[HSE06] BeCd2MgTe4 (space group Cm), (010) face, 11.0 Å film: mean distance to the nearest neighbour = 2.606 Å, distance between the film's outermost nuclei = 9.627 Å, shortest distance between two atoms = 2.381 Å
[LDA] CuGe2Zr (space group P4/nmm), As_Ge (4-fold site), 1 in 16: density of states within about 0.4 eV of the Fermi level = 0.342 states/eV per atom
[MACE-MPA-0 (machine-learned potential)] Co5Ga4Ge (space group P4/mmm): lowest optical phonon at the zone centre (negative if imaginary) = 68.58 cm⁻¹
[MS-B86bl] CoNi3Sc4 (space group P4/mmm), Fe_Ni (site 2 of 2), 1 in 12 (remark: doubtful): net spin moment of the cell = 3.47 μB
[MACE-MPA-0 (machine-learned potential)] ordered GaAs0.5Sb0.5 (space group P21), V_Sb^{0}, 32-atom cell, from the pure elements: formation energy = 0.43 eV
[TM] Nb3Se8W, W_Nb^{0} (site 3 of 3) in a sheet, 36-atom cell: work function = 5.51 eV
[PBEsol] BeCdP4Sn2 (space group I-4): formation energy = -0.13 eV/atom
[DD-RSH-CAM] Al3Ga2InP6 (space group P1): computed widest gap near the Fermi level = 2.510 eV, computed gap between filled and empty levels = 2.510 eV
[PET-OMat-S (machine-learned potential)] Pb7Se2Te5 (space group P-1), Sb_Pb (site 1 of 4), 1 in 14: substitution energy = 1.01 eV
[HSE06] CaCuScSe3 (space group P21/m), Li_i^{0}, 24-atom cell: computed widest gap near the Fermi level = 1.180 eV, computed gap between filled and empty levels = 0.000 eV
[r2SCAN] Ag4Al3 (space group I4mm), Ni substituting for Al (site 3 of 3), 1 in 15: substitution energy = -1.10 eV
[PBEsol] Al3MnSi2Y3 (space group P-62m), (10-10) face, 11.8 Å film (remark: not the ground state): net magnetic moment = 0.28 μB/atom